Simulation summary

1. NiPtCu6 [P4/mmm]: DFT (r2SCAN) electrons per atom (filled shells, Ni 3d) 9.0, band centre from the Fermi level (filled shells, Ni 3d) -1.20 eV, electrons per atom (filled shells, Pt 5d) 9.3, band centre from the Fermi level (filled shells, Pt 5d) -3.20 eV, electrons per atom (filled shells, Cu 3d) 9.8, band centre from the Fermi level (filled shells, Cu 3d) -2.66 eV
2. Pb3MgNb2O9 [Cm]: DFT (r2SCAN) electrons per atom (filled shells, O 2p) 4.9, band centre from the valence band top (filled shells, O 2p) -2.61 eV
3. RbLa2C6O6N6Cl [P63/m]: DFT (r2SCAN) electrons per atom (filled shells, C 2p) 1.7, band centre from the valence band top (filled shells, C 2p) -5.97 eV, electrons per atom (filled shells, O 2p) 4.7, band centre from the valence band top (filled shells, O 2p) -2.79 eV, electrons per atom (filled shells, N 2p) 3.8, band centre from the valence band top (filled shells, N 2p) -3.15 eV
4. KNiP3O9 [R3]: r2SCAN+U electrons per atom (filled shells, O 2p) 5.0, band centre from the valence band top (filled shells, O 2p) -3.15 eV